Calculated properties

- elementary step MoOF4* + * → MoF4* + O* on Mo(321): optB88-vdW//rev-vdW-DF2 (remark: the same calculation in rev-vdW-DF2 missed its lab check; it probably has a faster way to split; no saddle, as the path falls straight to the products) ΔE_max of the proposed path vs. adsorbed reactant 0.13 eV, Ea,app along the proposed path (gas-phase reactant as reference) -4.32 eV